Simulation summary

crystal & symmetry & theory & long-wavelength limit of the optical refractive index n$_{∞}$ & high-frequency dielectric constant & n(589 nm) & optical birefringence (λ → ∞) & Δn(589 nm) & E$_{onset}$ (direct absorption, α = 1/μm) [eV] \\
\hline
C$_{11}$H$_{14}$N$_{2}$O$_{4}$ & P$\bar{1}$, #2 & r2SCAN+rVV10 shifted to the HSE06 gap & 1.81 & 3.28 & 1.92 & 0.549 & 0.745 & 2.80 \\